{"formula": "HfO2/nitrided SiO2 on Si(001)", "case": "O atom (bonded to 2 Si at 1.62 to 1.63 Å with an angle of 133°; 1.6 Å into the amorphous SiO2 from the SiO2/HfO2 interface nearest the channel's upper face) in a stack", "xc": "r²SCAN ΔSCF on HSE06 geometries", "remark": "atoms' shifts narrowly missed their lab check; one small model of the interface", "O 1s core-level shift (CLS) from the average BE inside the amorphous SiO2 covering the channel's upper face [eV]": 0.04}
{"formula": "MIM structure with a monoclinic ZrO2(010) dielectric, TiN(001) electrodes and 5.5 × 10¹⁴ cm⁻² of excess O", "case": "O atom (bonded to 1 Ti at 1.78 Å and 1 Zr at 2.04 Å with an angle of 149°; 2.0 Å from the defect's centre; 2.0 Å into the monoclinic ZrO2(010) from the electrode's outer plane) at a Ti vacancy (in the electrode's outer plane) in a stack", "xc": "LAK ΔSCF on r²SCAN geometries", "remark": "atoms' shifts narrowly missed their lab check; one small model of the interface; includes a wider rearrangement of the stack; atoms move off their sites; the shift's zero is unsure by a few tenths of an eV", "oxygen 1s core-electron binding energy relative to its average between 3 and 5.5 Å from the metal in defect-free monoclinic ZrO2(010) [eV]": -0.25}
{"formula": "bare Ta(110)", "case": "O atom (in CO; bonded to C, and to 3 Ta of the surface) of the adsorbed product of the step Ru(dmbd)(CO)3 → Ru(dmbd)(CO)2* + CO* (dmbd = 2,3-dimethylbutadiene), coverage 0.81 per nm²", "xc": "PBEsol ΔSCF on r²SCAN+rVV10 geometries", "remark": "not checked against measurements; the product may have lower forms", "O 1s binding energy shift vs. C-bonded O in gaseous Ru(dmbd)(CO)3 after adding the work function of the surface without the adsorbate [eV]": -1.83}
{"formula": "a-ZrO2-coated a-Al2O3", "case": "mean line of the regular O atoms inside the amorphous Al2O3 in a stack", "xc": "HSE06 ΔSCF", "remark": "one small model of the interface; includes this model's interface dipole", "ΔBE(O 1s) vs. the amorphous ZrO2 interior mean [eV]": 0.86}
{"formula": "amorphous InGaZnO4 of low density (5.53 g/cm³)", "case": "O atom (neighbours Zn at 1.92 Å (which has 4 O), Zn at 1.96 Å (4 O), Zn at 2.01 Å (4 O), Ga at 2.08 Å (5 O)), defect-free, quenched sample 6", "xc": "r²SCAN ΔSCF", "remark": "not checked against measurements; a learned potential made the glass", "O 1s chemical shift in binding energy, referenced to the average of all O sites in the defect-free film [eV]": -0.03}
{"formula": "amorphous In-Ga-Zn oxide (In:Ga:Zn = 1:1:2)", "case": "O atom (neighbours Ga at 1.85 Å (which has 4 O), Zn at 1.99 Å (4 O), Zn at 2.04 Å (4 O), Zn at 2.22 Å (4 O); 2.37 Å from the defect) at interstitial H (charge -1; as H on metal; nearest metals Zn at 1.7 Å, In at 1.9 Å, Zn at 2.3 Å, Zn at 2.9 Å and Ga at 3.1 Å)", "xc": "HSE06 ΔSCF on r²SCAN geometries", "remark": "not checked against measurements; a learned potential made the glass; usually not the lowest form at this charge; includes a lasting rearrangement of the glass; without the cell's charged background, about 0.2 eV higher per unit of positive charge", "O 1s chemical shift in binding energy, referenced to the average of all O sites in the defect-free film [eV]": -0.21}
{"formula": "H-terminated Si0.5Ge0.5(100)-(2×1) (one H per dimer atom)", "case": "O atom (bonded to 2 Si of the surface) of reacted O3 (split into O (on Si) and O2 (on Ge and Si)), coverage 0.82 per nm²", "xc": "PBEsol ΔSCF on r²SCAN+rVV10 geometries", "remark": "not checked against measurements; one random arrangement of the alloy; other products may be lower", "O 1s BE shift (reference: O attached to O in O3 vapor) [eV]": -5.75}
{"formula": "Si(001)–SiO2 interface model 3", "case": "O atom (bonded to 1 Si at 1.53 Å; 0.0 Å from the defect's centre; 5.5 Å into the amorphous SiO2 from the interface) at an O dangling bond (backed by one Si) (charge -1; 5.5 Å into the amorphous SiO2 from the interface) in a stack", "xc": "HSE06 ΔSCF", "remark": "atoms' shifts narrowly missed their lab check; one small model of the interface", "O 1s core-level shift with respect to the mean binding energy in the interior of a-SiO2 without the defect [eV]": -5.43}
{"formula": "corundum (aluminium oxide)", "case": "C on the Al site complexed with the Al vacancy (CAl–VAl), charge -2, atom: O with 1 C at 1.29 Å and 2 Al at 1.97 to 2.01 Å, 1.3 Å from the defect", "xc": "PBEsol ΔSCF on r²SCAN geometries", "remark": "such values missed their lab check", "O 1s core-level shift relative to the perfect crystal [eV]": 1.92}
{"formula": "monoclinic ZrO2", "sg": "P21/c", "case": "Sb on Zr's site, charge -1, atom: O with 2 Zr at 2.08 to 2.11 Å and 1 Sb at 2.09 Å, 2.1 Å from the defect", "xc": "r²SCAN ΔSCF", "remark": "such values missed their lab check", "O 1s binding energy shift with respect to the corresponding site in the pristine bulk [eV]": 0.01, "O 1s XPS chemical shift vs. the mean of all oxygen sites in the defect-free crystal [eV]": -0.22, "initial-state O 1s binding-energy shift with respect to the corresponding site in the pristine crystal [eV]": 0.10, "final-state relaxation contribution to the O 1s BE shift from the perfect-lattice value at the same site [eV]": -0.09}
{"formula": "amorphous oxide with a metal composition of In:Ga:Zn = 2:1:1", "case": "O atom (neighbours Zn at 2.01 Å (which has 4 O), In at 2.17 Å (5 O), In at 2.19 Å (5 O), In at 2.42 Å (5 O); 2.49 Å from the defect) at an O vacancy holding two H (charge 0; as two H on metals; the missing O was bonded to 2 In and 2 Zn; nearest metals Zn at 2.0 Å, In at 2.1 Å, In at 2.2 Å, Zn at 2.5 Å and Zn at 3.4 Å)", "xc": "HSE06 ΔSCF on r²SCAN geometries", "remark": "not checked against measurements; a learned potential made the glass", "O 1s chemical shift in binding energy, referenced to the average of all O sites in the defect-free film [eV]": -0.23}
{"formula": "amorphous In2O3", "case": "O atom (neighbours In at 2.06 Å (which has 6 O), In at 2.06 Å (6 O), In at 2.10 Å (6 O)), defect-free, quenched sample 3", "xc": "r²SCAN ΔSCF", "remark": "not checked against measurements; a learned potential made the glass", "O 1s chemical shift in binding energy, referenced to the average of all O sites in the defect-free film [eV]": -0.53}
{"formula": "β-Ga2O3", "sg": "C2/m", "case": "Rh on Ga's site, charge 0, on the Ga site with 6 O at 1.94 to 2.07 Å, atom: O with 3 Ga at 1.87 to 2.08 Å and 1 Rh at 2.02 Å, 2.0 Å from the defect", "xc": "HSE06 ΔSCF on r²SCAN geometries", "remark": "such values missed their lab check", "O 1s binding energy shift with respect to the corresponding site in the pristine bulk [eV]": 0.15, "O 1s XPS chemical shift vs. the mean of all oxygen sites in the defect-free crystal [eV]": 0.25}
{"formula": "amorphous In-Ga-Zn oxide (In:Ga:Zn = 2:1:3)", "case": "O atom (of a hydroxyl; neighbours Zn at 2.03 Å (which has 3 O), Zn at 2.08 Å (5 O), Zn at 2.09 Å (4 O), Zn at 2.20 Å (5 O); H at 1.059 Å; 1.06 Å from the defect) at interstitial H (charge -1; as a hydroxyl; nearest metals Zn at 2.3 Å, Zn at 2.4 Å, Zn at 2.5 Å, In at 2.5 Å and Zn at 2.7 Å)", "xc": "LAK ΔSCF on r²SCAN geometries", "remark": "a learned potential made the glass; it may ionize in a larger cell; metals trap two of the electrons, and in HSE06 such forms are almost never as stable as charge +1; includes a lasting rearrangement of the glass; without the cell's charged background, about 0.2 eV higher per unit of positive charge", "O 1s chemical shift in binding energy, referenced to the average of all O sites in the defect-free film [eV]": -0.04}
{"formula": "amorphous HfO2 between Pt(111) electrodes", "case": "O atom (bonded to 3 Hf at 2.00 to 2.10 Å; 3.4 Å into the amorphous HfO2 from the electrode's outer plane) in a stack", "xc": "r²SCAN ΔSCF", "remark": "atoms' shifts narrowly missed their lab check; one small model of the interface; the stack has a lower, rebuilt form; the shift's zero is unsure by a few tenths of an eV", "O 1s core-level shift with respect to the mean binding energy in a-HfO2 3–5.5 Å from the metal [eV]": -0.24}
{"formula": "bare Cu(111)", "case": "O atom (in Cl3MoO; bonded to Mo, and to Cu of the surface) of reacted MoOCl4 (split into Cl3MoO (on Cu) and Cl (on Cu)), coverage 1.14 per nm²", "xc": "PBEsol ΔSCF on r²SCAN+rVV10 geometries", "remark": "not checked against measurements; other products may be lower", "O 1s XPS chemical shift referenced to O bonded to Mo in the free MoOCl4 molecule after addition of the adsorbate-free surface's work function [eV]": -3.37}
{"formula": "amorphous SiO2 between Mo(110) electrodes with 1.8 more O per nm²", "case": "O atom (bonded to 2 Si at 1.62 to 1.72 Å and 1 Mo at 2.42 Å; 2.3 Å into the amorphous SiO2 from the electrode's outer plane) in a stack", "xc": "LAK ΔSCF on r²SCAN geometries", "remark": "atoms' shifts narrowly missed their lab check; one small model of the interface; the stack has a lower, rebuilt form; the shift's zero is unsure by a few tenths of an eV", "O 1s core-level shift with respect to the mean binding energy in a-SiO2 3–5.5 Å from the metal [eV]": -0.05}
{"formula": "amorphous oxide with a metal composition of In:Ga:Zn = 4:1:1", "case": "O atom (neighbours Ga at 1.90 Å (which has 5 O), In at 2.12 Å (5 O), In at 2.17 Å (5 O), In at 2.35 Å (5 O); 3.16 Å from the defect) at an O vacancy (charge +2; the missing O was bonded to 2 In and 2 Zn; nearest metals In at 2.0 Å, Zn at 2.4 Å, In at 2.7 Å, Zn at 2.8 Å and In at 3.4 Å)", "xc": "r²SCAN ΔSCF", "remark": "not checked against measurements; a learned potential made the glass; includes a lasting rearrangement of the glass; without the cell's charged background, about 0.2 eV higher per unit of positive charge", "O 1s chemical shift in binding energy, referenced to the average of all O sites in the defect-free film [eV]": 0.65}
{"formula": "amorphous Ga-Zn oxide (Ga:Zn = 1:1)", "case": "O atom (of a hydroxyl; neighbours Zn at 2.05 Å (which has 4 O), Zn at 2.05 Å (4 O), Ga at 2.19 Å (5 O); H at 0.977 Å; 0.98 Å from the defect) at interstitial H (charge +1; as a hydroxyl; nearest metals Zn at 2.4 Å, Zn at 2.4 Å, Zn at 2.5 Å, Ga at 2.6 Å and Ga at 2.7 Å)", "xc": "LAK ΔSCF on r²SCAN geometries", "remark": "a learned potential made the glass; includes a lasting rearrangement of the glass; without the cell's charged background, about 0.2 eV higher per unit of positive charge", "O 1s chemical shift in binding energy, referenced to the average of all O sites in the defect-free film [eV]": 1.18}
{"formula": "amorphous In-Zn oxide (In:Zn = 1:1)", "case": "O atom (of a hydroxyl; neighbours Zn at 1.99 Å (which has 4 O), In at 2.20 Å (6 O), In at 2.27 Å (6 O); H at 1.023 Å; 1.02 Å from the defect) at interstitial H (charge -1; as a hydroxyl; nearest metals Zn at 2.0 Å, In at 2.4 Å, In at 2.7 Å, In at 2.7 Å and In at 3.0 Å)", "xc": "LAK ΔSCF on r²SCAN geometries", "remark": "a learned potential made the glass; metals trap two of the electrons, and in HSE06 such forms are almost never as stable as charge +1; without the cell's charged background, about 0.2 eV higher per unit of positive charge", "O 1s chemical shift in binding energy, referenced to the average of all O sites in the defect-free film [eV]": 0.77}
{"formula": "Al2O3 film on a cation-terminated (001) In0.5Ga0.5As substrate", "case": "O atom (bonded to 4 Al at 1.80 to 2.08 Å; 4.2 Å from the defect's centre; 4.2 Å into the amorphous Al2O3 from the interface) at an O vacancy (charge +2; 3.3 Å into the amorphous Al2O3 from the interface) in a stack", "xc": "HSE06 ΔSCF", "remark": "atoms' shifts narrowly missed their lab check; one small model of the interface; the alloy is an ordered stand-in", "O 1s BE shift vs. the same atom without the defect [eV]": 1.55}
{"formula": "silanol-terminated SiO2 (α-cristobalite, (101) face) with 4.9 single ≡Si–OH sites per nm²", "case": "O atom (in C3H9HfO3; bonded to C and Hf; accepting an H bond from O; one of 3 alike) of the adsorbed product of the step O-H* + Hf(OMe)4 → O-Hf(OMe)3* + MeOH, coverage 0.61 per nm²", "xc": "r²SCAN ΔSCF on r²SCAN+rVV10 geometries", "remark": "not checked against measurements; the product may have lower forms", "O 1s BE shift (ref. O bound to C and Hf in Hf(OMe)4 vapor) [eV]": 0.31, "initial-state part of the O 1s shift (relative to O bonded to C and Hf in gaseous Hf(OMe)4) [eV]": 0.98, "final-state (screening) part of the O 1s shift (relative to O bonded to C and Hf in gaseous Hf(OMe)4) [eV]": -0.67}
{"formula": "pristine MgO (100) facet", "case": "O atom (bonded to C, and to Mg of the surface; accepting an H bond from O) of intact adsorbed acetylacetone (enol), coverage 0.71 per nm²", "xc": "PBEsol ΔSCF on r²SCAN+rVV10 geometries", "remark": "not checked against measurements; at best metastable, as a reacted form is lower; less sure, as electrons probably drifted into a level that the hole pulls down", "O 1s core-level shift vs. C-bonded O in gaseous Hacac [eV]": -0.21}
{"formula": "orthorhombic Hf0.5Zr0.5O2 between W(001) electrodes with 6.0 more O per nm²", "case": "O atom (bonded to 1 W at 2.05 Å and 2 Zr at 2.14 to 2.19 Å; 2.6 Å from the defect's centre; 2.0 Å into the orthorhombic Hf0.5Zr0.5O2 from the electrode's outer plane that the polarization points towards) at H on O's site (1.1 Å outside the electrode's outer plane that the polarization points towards) in a stack", "xc": "PBEsol ΔSCF on r²SCAN geometries", "remark": "atoms' shifts narrowly missed their lab check; one small model of the interface; the stack has a lower, rebuilt form; includes a wider rearrangement of the stack", "O 1s BE shift vs. the same atom without the defect [eV]": 0.35, "initial-state contribution to the O 1s core-level shift relative to the same atom without the defect [eV]": 0.49, "final-state component of the O 1s CLS vs. the same atom in the defect-free cell [eV]": -0.14}
{"formula": "hydrogen-terminated 4H-SiC(0001) with a single Si–H bond on every outermost Si atom", "case": "O atom (in OH; bonded to H, and to Si of the surface) of reacted atomic O (turned into OH (with H from the slab, on Si)), coverage 1.02 per nm²", "xc": "r²SCAN ΔSCF on r²SCAN+rVV10 geometries", "remark": "not checked against measurements; other products may be lower", "O 1s chemical shift referenced to the oxygen atom bonded to 2 H in the free H2O molecule [eV]": -2.55, "O 1s XPS shift due to initial-state effects, relative to O with 2 bonded H neighbors in H2O vapor [eV]": 0.49, "electronic relaxation part of the oxygen 1s XPS shift, referenced to O attached to 2 H in H2O vapour [eV]": -3.04}
{"formula": "amorphous GaZnO_x (Ga/Zn = 1/2)", "case": "O atom (neighbours Zn at 1.97 Å (which has 4 O), Zn at 1.99 Å (4 O), Ga at 2.06 Å (5 O), Zn at 2.11 Å (5 O); 2.62 Å from the defect) at an O vacancy (charge +2; the missing O was bonded to 4 Zn; nearest metals Zn at 2.2 Å, Zn at 2.6 Å, Zn at 3.0 Å, Ga at 3.1 Å and Zn at 3.2 Å)", "xc": "HSE06 ΔSCF on r²SCAN geometries", "remark": "not checked against measurements; a learned potential made the glass; without the cell's charged background, about 0.2 eV higher per unit of positive charge", "O 1s chemical shift in binding energy, referenced to the average of all O sites in the defect-free film [eV]": -0.06}
{"formula": "Si2N2O (disilicon dinitride oxide)", "sg": "Cmc2_1, No. 36", "case": "N-on-O antisite defect complexed with an O-on-N antisite defect (NO–ON), charge 0, atom: O with 3 Si at 1.73 to 1.91 Å, part of the defect", "xc": "PBEsol ΔSCF on r²SCAN geometries", "remark": "such values missed their lab check", "O 1s core-level shift relative to the perfect crystal [eV]": 1.74}
{"formula": "HfO2/Si(001)", "case": "O atom (bonded to 2 Si at 1.72 to 1.74 Å and 1 Hf at 2.24 Å; at the interface) in a stack", "xc": "HSE06 ΔSCF", "remark": "atoms' shifts narrowly missed their lab check; one small model of the interface", "ΔBE(O 1s) vs. the amorphous HfO2 interior mean [eV]": 1.79}
{"formula": "orthorhombic Hf0.5Zr0.5O2(100) on amorphous SiO2", "case": "O atom (bonded to 3 Si at 1.75 to 1.82 Å; 4.5 Å from the defect's centre; 5.1 Å into the amorphous SiO2 from the interface) at an O vacancy (charge +2; 3.3 Å into the amorphous SiO2 from the interface) in a stack", "xc": "HSE06 ΔSCF", "remark": "atoms' shifts narrowly missed their lab check; one small model of the interface; the alloy is an ordered stand-in", "O 1s BE shift vs. the same atom without the defect [eV]": 3.02}
{"formula": "amorphous oxide with a metal composition of In:Ga:Zn = 1:3:2", "case": "O atom (neighbours Ga at 1.87 Å (which has 4 O), Ga at 1.89 Å (6 O), In at 2.11 Å (5 O); 2.99 Å from the defect) at an O vacancy holding one H (charge -1; as H on metal; the missing O was bonded to 2 Ga and 1 Zn; nearest metals Zn at 1.9 Å, Ga at 2.0 Å, Ga at 2.7 Å, Ga at 3.2 Å and In at 3.4 Å)", "xc": "HSE06 ΔSCF on r²SCAN geometries", "remark": "not checked against measurements; a learned potential made the glass; metals trap two of the electrons, and in HSE06 such forms are almost never as stable as charge +1; without the cell's charged background, about 0.2 eV higher per unit of positive charge", "O 1s chemical shift in binding energy, referenced to the average of all O sites in the defect-free film [eV]": -0.14}
{"formula": "amorphous Al2O3 on amorphous InGaZnO4", "case": "O atom (bonded to 3 Al at 1.78 to 1.82 Å; 2.9 Å from the defect's centre; 1.5 Å into the amorphous Al2O3 from the interface) at an O vacancy with added N (charge 0; spin moment 1 μB; 0.6 Å into the amorphous InGaZnO4 from the interface) in a stack", "xc": "r²SCAN ΔSCF on HSE06 geometries", "remark": "atoms' shifts narrowly missed their lab check; one small model of the interface; the mean of any spin-split line; the band offset between the layers probably has the wrong sign", "O 1s core-level shift with respect to the mean binding energy in the interior of a-InGaZnO4 without the defect [eV]": 1.20}
{"formula": "Rh(111) (clean surface)", "case": "O atom (in C8H10O2Ru; bonded to C; one of 2 alike) of the adsorbed product of the step Ru(dmbd)(CO)3 → Ru(dmbd)(CO)2* + CO* (dmbd = 2,3-dimethylbutadiene), coverage 1.01 per nm²", "xc": "r²SCAN ΔSCF on r²SCAN+rVV10 geometries", "remark": "not checked against measurements; the product may have lower forms", "O 1s binding energy shift vs. C-bonded O in gaseous Ru(dmbd)(CO)3 after adding the work function of the surface without the adsorbate [eV]": -3.09, "initial-state part of the O 1s shift (relative to O bonded to C in gaseous Ru(dmbd)(CO)3, after adding the adsorbate-free surface's work function) [eV]": -0.52, "final-state (screening) part of the O 1s shift (relative to O bonded to C in gaseous Ru(dmbd)(CO)3, after adding the adsorbate-free surface's work function) [eV]": -2.57}